[HSE06 hybrid DFT] hexagonal La2O3 [P-3m1], Ni on La's site, charge -1, spin 1, about C3v symmetry, nucleus: Ni with 4 O at 2.00 to 2.03 Å, part of the defect and with the most spin (remark: transition-metal guests' couplings missed their lab check; the orbital term is left out, and may be large): b(⁶¹Ni) (A∥ = a_iso + 2b) = 1.04 MHz
[DD-PBE0 on HSE06 geometries] Si2N2O (disilicon dinitride oxide) [Cmc21, no. 36], Ni-on-Si substitution (Ni_Si), charge -1, spin 3/2, about C1 symmetry, nucleus: Ni with 1 O at 1.78 Å and 3 N at 1.87 to 1.88 Å, part of the defect and with the most spin (remark: transition-metal guests' couplings missed their lab check; the orbital term is left out, and may be large): b(⁶¹Ni) (A∥ = a_iso + 2b) = -9.63 MHz
[HSE06 hybrid DFT] monoclinic zirconium(IV) oxide, Ni-on-Zr substitution (Ni_Zr), charge +1, spin 1/2, about C1 symmetry, nucleus: Ni with 6 O at 1.84 to 2.05 Å, part of the defect, 1.93 Å from the atom with the most spin (remark: transition-metal guests' couplings missed their lab check; a lower, rearranged state exists; the orbital term is left out, and may be large): b(⁶¹Ni) (A∥ = a_iso + 2b) = -1.39 MHz